When N_O in a-InGaZnO₄ (cooling rate 3 K/ps) (avg. over sites) is calculated with DD-PBE0 (remark: a learned potential made the glass; not checked against measurements, and a related check on crystals missed), the E_CBM - E(+1/−1) is 1.35 eV and the E(+1/−1) - E_VBM is 2.19 eV.